Calculated properties

Within HSE, Mn2AlSi (I4/mmm) is found to have a density of states within about 0.2 eV of the Fermi energy of 0.306 states/eV per atom, an electron spin polarization in an energy window around E_F of -35.60 % and a largest local spin magnetic moment μ_spin of 3.312 μ_B. Within MACE-MPA-0 (machine-learned potential), a neutral indium monovacancy (VIn) in Y6In2O (Fm-3m) (36-atom cell, from the pure elements) is found to have an E_form of 3.31 eV.